Simulation summary

Ni2Si (dinickel silicide) (Pnma, #62), (1 0 1) facet, outer planes as cut: Si/Ni/Ni/Si at depths of 0.0/0.3/1.1/1.4 Å, axes: 5.0 × 3.7 × 7.0 Å by r2SCAN+rVV10//rev-vdW-DF2 (remark: not checked against measurements) => work function 4.55 eV; vs expt.: Ni2Si (Pnma): work function 4.79 eV (polycrystal)
TiN (Fm-3m), (111) surface, 17.1 Å slab, with a stepped cut in a cell of 5.98 × 5.98 Å at 60° by DFT-r2SCAN (remark: r2SCAN probably overstates the clean faces' magnetism) => work function (the lower of its 2 distinct values) 1.99 eV, work function (the higher of its 2 distinct values) 4.51 eV
ScSi (scandium monosilicide) (Cmcm, #63), (1 3 0) facet, outer planes as cut: Si/Si/Sc/Sc at depths of 0.0/1.3/1.7/2.1 Å, axes: 4.0 × 9.9 × 3.7 Å by RPBE//rev-vdW-DF2 (remark: not checked against measurements) => work function 5.02 eV
Al3Ta (I4/mmm), (101) surface, outer planes as cut: Al/Al/Al/Ta at depths of 0.0/0.9/1.8/2.6 Å, axes: 3.8 × 3.8 × 8.6 Å by rev-vdW-DF2 (remark: not checked against measurements) => work function 4.75 eV; vs expt.: Al3Ta (phase not stated): work function 3 eV (1500 K, approximate)
WSi2 (tungsten silicide) (I4/mmm, #139), (2 1 1) facet, outer planes as cut: Si/Si/W/Si at depths of 0.0/0.5/0.9/1.4 Å, axes: 3.2 × 3.2 × 7.9 Å by RPBE//rev-vdW-DF2 (remark: not checked against measurements) => work function 4.96 eV; vs expt.: WSi2 (I4/mmm): work function 4.7 eV (approximate mid-value of reported values)
Al3Sc (scandium trialuminide), (2 2 1) facet, L12 structure, unreconstructed, vicinal to (111), second lowest-energy edge termination in PBEsol at midway chemical potentials, whose least coordinated atom is Al with 7 neighbours, with 0.33 fewer Sc atoms per period than the crystal and its terraces would have by RPBE on rescaled PBEsol geometries (remark: not checked against measurements) => work function 4.03 eV
pseudomorphic double layer of cobalt on the (111) surface of copper by r2SCAN+rVV10 (remark: the added element's arrangement is assumed) => work function 5.07 eV
RhAl (rhodium aluminide) (Pm-3m, #221), (1 0 0) facet, outer planes as cut: Rh/Al/Rh/Al at depths of 0.0/1.5/3.0/4.5 Å by RPBE//rev-vdW-DF2 (remark: not checked against measurements) => work function 4.17 eV
NiAl (Pm-3m), Al-ended (100) surface, unreconstructed by LDA on rescaled PBEsol geometries (remark: not checked against measurements) => work function 4.16 eV
Co(0001) surface alloy with 25 at.% Mo in the outermost layer by r2SCAN+rVV10 (remark: the added element's arrangement is assumed) => work function 5.06 eV
CoSi2 (cobalt disilicide) (Fm-3m, #225), (2 2 1) facet, outer planes as cut: Si2/Co/Si2/Co at depths of 0.0/0.4/0.9/1.3 Å by optB88-vdW//rev-vdW-DF2 (remark: not checked against measurements) => work function 5.23 eV; vs expt.: CoSi2 (Fm-3m): work function 4.62 eV (polycrystal)
WAl5 (P6322, #182), (10-12) facet, outer planes as cut: AlW/Al2/Al2/Al2 at depths of 0.0/0.5/1.0/1.5 Å by rev-vdW-DF2 (remark: not checked against measurements) => work function 4.20 eV
VAl3 (I4/mmm), (110) surface, outer planes as cut: Al2/AlV/Al2/AlV at depths of 0.0/1.3/2.7/4.0 Å, axes: 3.8 × 3.8 × 8.3 Å by RPBE//rev-vdW-DF2 (remark: not checked against measurements) => work function 3.84 eV
one layer of pseudomorphic Ta on W(110) by RPBE (remark: the added element's arrangement is assumed) => work function 4.64 eV
CoSi (P213), (201) surface, outer planes as cut: Si/Si/Si/Co at depths of 0.0/0.4/0.6/0.8 Å by r2SCAN+rVV10//rev-vdW-DF2 (remark: not checked against measurements) => work function 4.80 eV; vs expt.: CoSi (P213): work function 4.87 eV (polycrystal)
Ru(0001) surface alloy with 25 at.% Ir in the outermost layer by r2SCAN+rVV10 (remark: the program warned about an electronic state; the added element's arrangement is assumed) => work function 5.27 eV
PdAl (P213, #198), (1 0 0) facet, outer planes as cut: AlPd/AlPd/Al/Pd at depths of 0.0/1.5/2.4/2.5 Å by RPBE//rev-vdW-DF2 (remark: not checked against measurements) => work function 4.37 eV
ZrAl3 (I4/mmm), (103) surface, outer planes as cut: Zr/Al/Zr/Al at depths of 0.0/0.5/0.9/1.3 Å, axes: 4.0 × 4.0 × 17.3 Å by optB88-vdW//rev-vdW-DF2 (remark: not checked against measurements) => work function 3.63 eV; vs expt.: ZrAl3 (phase not stated): work function 3.31 eV (1400 K, approximate)
clean Mo(110) by PBEsol on r2SCAN+rVV10 geometries => work function 4.74 eV
Au (Fm-3m), cleavage through a sheet of Sn on Au sites in the (111) plane, 3.39 Sn per nm² or 1 per 4 primitive cells of the plane, neutral cell, cut between atomic planes 2.38 Å apart, with Sn on the relaxed surface after cleaving by DFT-r2SCAN => work function (of the face with Sn) 4.76 eV
Ir (Fm-3m), (132) surface, unreconstructed, vicinal to (111) by r2SCAN+rVV10 on rescaled PBEsol geometries (remark: not checked against measurements) => work function 5.16 eV; vs expt.: Ir (fcc (A1), Fm-3m): work function 5.4 eV
Al (aluminium) (Fm-3m, #225), (5 5 3) facet, stepped surface with (111) terraces, unreconstructed by r2SCAN+rVV10 on rescaled PBEsol geometries (remark: not checked against measurements) => work function 4.14 eV; vs expt.: Al (Fm-3m): work function 4.26 eV
NiSi2 (nickel disilicide) (Fm-3m, #225), (3 1 1) facet, outer planes as cut: Si/Si/Ni/Si at depths of 0.0/0.8/1.2/1.6 Å by rev-vdW-DF2 (remark: not checked against measurements) => work function 4.88 eV; vs expt.: NiSi2 (Fm-3m): work function 5.03 eV
N/Rh(111) adsorption system (θ_N = 1/4 ML) by RPBE (remark: the added element's arrangement is assumed) => work function 5.42 eV
Ta (Im-3m), (320) surface, unreconstructed, vicinal to (110) by LDA on rescaled PBEsol geometries (remark: not checked against measurements) => work function 4.57 eV; vs expt.: Ta (Im-3m): work function 4 eV
Al3Ti (I4/mmm), (001) surface, outer planes as cut: AlTi/Al2/AlTi/Al2 at depths of 0.0/2.2/4.3/6.5 Å, axes: 3.8 × 3.8 × 8.6 Å by RPBE//rev-vdW-DF2 (remark: not checked against measurements) => work function 4.15 eV
NiSi (Pnma), (101) surface, MnP-type structure, axes b < a < c, 18.8 Å slab, relaxed in the 1×1 cell, cut between atomic planes 0.71 Å apart, with Si outermost on both sides by DFT-r2SCAN => work function 5.11 eV; vs expt.: NiSi (Pnma): work function 4.82 eV
HfSi (Pnma), (100) surface, outer planes as cut: Hf/Hf/Si/Si at depths of 0.0/1.0/1.9/2.5 Å, axes: 6.9 × 3.8 × 5.2 Å by rev-vdW-DF2 (remark: not checked against measurements) => work function 3.89 eV
CuAl2 (copper dialuminide) (I4/mcm, #140), (3 0 1) facet, outer planes as cut: Cu/Al/Al/Cu at depths of 0.0/0.4/0.5/0.9 Å, axes: 6.0 × 6.0 × 4.9 Å by r2SCAN+rVV10//rev-vdW-DF2 (remark: not checked against measurements) => work function 4.20 eV
Pd2Si (dipalladium silicide) (P-62m, #189), (10-11) facet, outer planes as cut: Si/PdSi/Si/Pd at depths of 0.0/0.5/1.0/1.2 Å by RPBE//rev-vdW-DF2 (remark: not checked against measurements) => work function 4.62 eV; vs expt.: Pd2Si (P-62m): work function 5.1 eV (approximate mid-value of reported values)
Pt2Si (I4/mmm), (103) surface, outer planes as cut: Si/Pt/Pt/Si at depths of 0.0/0.4/1.3/1.8 Å, axes: 4.0 × 4.0 × 6.0 Å by rev-vdW-DF2 (remark: not checked against measurements) => work function 5.01 eV; vs expt.: Pt2Si (I4/mmm): work function 5.6 eV
IrAl (Pm-3m, #221), (2 1 0) facet, outer planes as cut: Al/Ir/Al/Ir at depths of 0.0/0.7/1.3/2.0 Å by rev-vdW-DF2 (remark: not checked against measurements) => work function 4.30 eV